Calculated properties

Task: estimate the DFT (LDA) result for the (001) surface plane of cubic calcium nitride hydride (Ca2NH) [Fd-3m] (12.5 Å slab).
Answer: electron affinity 1.94 eV

Q: What does mTASK give for Hf_V in scheelite-type yttrium orthovanadate (1/4 substitution)?
A: The net spin moment of the cell is 1 μB and the largest spin moment on one atom is 0.217 μB.

Task: estimate the DFT (r2SCAN) result for W_V in tetragonal RhV [P4/mmm] (1/16 substitution).
Answer: lattice constant a 2.716 Å, lattice constant c 3.657 Å, mean distance from the doped site to its 12 nearest neighbours 2.687 Å and change in volume per atom 0.626 %

Q: What does r²SCAN+D3(BJ) give for a sheet of TiTe2 [R-3m] (2 layers)?
A: The cleavage energy is 0.40 J/m2.

Task: estimate the hybrid DFT (HSE06) result for the (100) surface of KAgF5 [C2/m] (8.5 Å film).
Answer: density of states within about 0.2 eV of the Fermi level 0.059 states/eV per atom

Q: What does rev-vdW-DF2 give for a thin (110)-oriented layer of AlHf (≈12-Å-thick layer)?
A: The work function is 3.45 eV.

Task: estimate the vdW-DF2 result for Mg_Ag in hexagonal Ag3Al2Sr [P6/mmm] (1/18 substitution).
Answer: density of states within about 0.4 eV of the Fermi level 0.499 states/eV per atom

Task: estimate the DFT (PBEsol) result for ZnMoN2 [P63/mmc] (remark: doubtful: the gap is so narrow that the bands may be inverted).
Answer: mean electron mass 0.50 m_e

Task: estimate the HSE12s result for a thin (001)-oriented layer of GeHfNb2 (ca. 8 Å thick, in the ordered crystal's own setting).
Answer: computed band gap 0.00 eV

Q: What does DFT (PBEsol) give for cubic GaW3 [Pm-3n]?
A: The density of states within about 0.4 eV of the Fermi level is 0.389 states/eV per atom.

Task: estimate the DFT (PBEsol) result for the (111) surface plane of cubic Br6Rb2Re [Fm-3m] (12.1 Å slab) (remark: not the ground state).
Answer: ionization energy 5.23 eV

Q: What does r²SCAN+D3(BJ) give for triclinic AgO3Se [P-1]?
A: The energy of formation is -0.45 eV/atom.

Q: What does DFT (r2SCAN) give for Ge substituting for Al in NiCu2Al [P4/mmm] (1 in 8)?
A: The lattice constant a is 3.532 Å, the lattice constant c is 3.734 Å, the mean distance from the doped site to its 12 nearest neighbours is 2.547 Å and the change in volume per atom is 0.253 %.

Task: estimate the DFT (r2SCAN) result for the (001) surface plane of tetragonal GeMnSc [P4/nmm] (13.4 Å slab).
Answer: net moment 1.26 μB/atom

Q: What does DFT (PBEsol) give for the (100) surface plane of tetragonal germanium (Ge) [P4_32_12] (14.8 Å thick hydrogen-passivated film)?
A: The ionization energy is 4.87 eV.

Q: What does rev-vdW-DF2 give for neutral Vac_Ta in rhombohedral HS2Ta [R3m] (28-atom supercell, referenced to the pure elements)?
A: The defect formation energy is 9.08 eV.

Task: estimate the DFT (r2SCAN) result for orthorhombic BBaPd4 [Pnma].
Answer: density of states within about 0.4 eV of the Fermi level 0.278 states/eV per atom

Q: What does DFT (PBEsol) give for monoclinic Fe3Nb2Zn3Zr4 [C2/m]?
A: The net moment is 0.17 μB/atom.

Task: estimate the mBEEF result for the (010) surface plane of orthorhombic Au3In4Sb2 [Immm] (9.4 Å slab).
Answer: density of states within about 0.2 eV of the Fermi level 0.347 states/eV per atom

Task: estimate the HSE12s result for the (110) surface plane of tetragonal BaMg [P4/mmm] (12.2 Å slab).
Answer: computed band gap 0.00 eV

Task: estimate the DFT (PBEsol) result for Ga_Ge in hexagonal Ge3Y5 [P6_3/mcm] (1/12 substitution).
Answer: density of states within about 0.4 eV of the Fermi level 0.655 states/eV per atom

Task: estimate the hybrid DFT (HSE06) result for the (101) surface plane of tetragonal CHf2In2Ti4 [I4/mmm] (4.9 Å slab).
Answer: computed band gap 0.00 eV

Task: estimate the DFT (r2SCAN) result for tetragonal Ba5GaZn4 [P4/mmm].
Answer: lattice constant a 4.076 Å, lattice constant c 20.43 Å, density 4.981 g/cm³, mean distance to the nearest neighbour 3.524 Å and shortest distance between two atoms 3.514 Å

Q: What does hybrid DFT (HSE06) give for a thin (0001)-oriented layer of Co3Fe2 (around 8 Å thick, {111} surface in the parent cubic setting, substitutional Ni on the outermost Co sites)?
A: The computed band gap is 0.00 eV.